Computed values

At the r²SCAN level, Co2AlSi (space group P4/mmm) shows a formation energy of -0.48 eV/atom. At the HSE level, Sr3SeTe2 (1 0 0) (space group No. 71) (slab thickness = 9.1 Å) shows a mean distance to the nearest neighbour of 3.111 Å, a distance between the film's outermost nuclei of 7.217 Å and a shortest distance between two atoms of 2.995 Å. At the HSE12 level, LaYMg6 (space group No. 123) shows an elastic constant C33 of 58.37 GPa, an elastic constant C44 of 41.47 GPa, a Poisson's ratio (Hill average) of 0.217, a longitudinal speed of sound in a polycrystal of 5.040 km/s, a transverse speed of sound in a polycrystal of 3.029 km/s and an elastic Debye temperature of 339.1 K. At the WC level, the neutral vanadium vacancy in VHf2TaC4 (space group No. 166) (32-atom supercell) shows a density of states within about 0.4 eV of the Fermi level of 0.316 states/eV per atom.